According to LDA on rescaled PBEsol geometries, a large monolayer island on the (100) surface of TiN [Fm-3m] (unreconstructed, Wulff shape at 0 K from the step along [010] and the step along [011]) (remark: the same calculation in r2SCAN+rVV10 missed its lab check) has a ratio of the island's greatest width to its least of 1.41, a share of the island's perimeter (taken by the step along [010]) of 100 % and a share of the island's perimeter (taken by the step along [011]) of 0.0 %.

At the LDA on rescaled PBEsol geometries level, a large monolayer island on the Al-ended (100) surface of nickel monoaluminide (NiAl) [Pm-3m, No. 221] (non-reconstructed, 0 K Wulff shape, step directions considered: [010] and [011]) (remark: the same calculation in r2SCAN+rVV10 missed its lab check; not converged with the slab's thickness or the k-mesh; sensitive to numerical error, as the lowest step costs so little) shows a ratio of the island's greatest width to its least of 1.41, a share of the island's perimeter (taken by the step along [010]) of 100 % and a share of the island's perimeter (taken by the step along [011]) of 0.0 %.

According to LDA on rescaled PBEsol geometries, a large monolayer island on the (110) surface of Cu [Fm-3m] (unreconstructed, Wulff shape at 0 K from the step along [1-10], the step along [1-12] and the step along [001]) (remark: the same calculation in r2SCAN+rVV10 missed its lab check; not converged with the slab's thickness or the k-mesh; sensitive to numerical error, as the lowest step costs so little) has a ratio of the island's greatest width to its least of 20.31, a share of the island's perimeter (taken by the step along [1-10]) of 95 %, a share of the island's perimeter (taken by the step along [1-12]) of 0.0 % and a share of the island's perimeter (taken by the step along [001]) of 4 %.

According to r2SCAN+rVV10 on rescaled PBEsol geometries, a large monolayer island on the (100) surface of aluminium (Al) [Fm-3m, No. 225] (non-reconstructed, 0 K Wulff shape, step directions considered: [010] and [011]) (remark: this method missed its lab check; not converged with the slab's thickness or the k-mesh) has a ratio of the island's greatest width to its least of 1.30, a share of the island's perimeter (taken by the step along [010]) of 13 % and a share of the island's perimeter (taken by the step along [011]) of 87 %.

At the r2SCAN+rVV10 on rescaled PBEsol geometries level, a large monolayer island on the (10-10) surface of elemental ruthenium (Ru) [P6<sub>3</sub>/mmc, No. 194] (non-reconstructed, 0 K Wulff shape, step directions considered: [-12-10] and [0001]) (remark: this method missed its lab check; run without spin, though a magnetic state lies lower) shows a ratio of the island's greatest width to its least of 2.65, a share of the island's perimeter (taken by the step along [-12-10]) of 71 % and a share of the island's perimeter (taken by the step along [0001]) of 29 %.

At the r2SCAN+rVV10 on rescaled PBEsol geometries level, a large monolayer island on the (111) surface of metallic rhodium (Rh) [Fm-3m, No. 225] (unreconstructed surface, 2D Wulff shape, T = 0 K, steps included: close-packed A-type (square microfacet), close-packed B-type (triangular microfacet), open along [11-2]) (remark: this method missed its lab check; run without spin, though a magnetic state lies lower) shows a ratio of the island's greatest width to its least of 1.14, a share of the island's perimeter (taken by the A step) of 40 %, a share of the island's perimeter (taken by the B step) of 55 % and a share of the island's perimeter (taken by the open step along [11-2]) of 5 %.

According to RPBE on rescaled PBEsol geometries, a large monolayer island on the (111) surface of iridium (Ir) [Fm-3m, No. 225] (unreconstructed surface, 2D Wulff shape, T = 0 K, steps included: close-packed A-type (square microfacet), close-packed B-type (triangular microfacet), open along [11-2]) (remark: the same calculation in r2SCAN+rVV10 missed its lab check) has a ratio of the island's greatest width to its least of 1.15, a share of the island's perimeter (taken by the A step) of 39 %, a share of the island's perimeter (taken by the B step) of 61 % and a share of the island's perimeter (taken by the open step along [11-2]) of 0.0 %.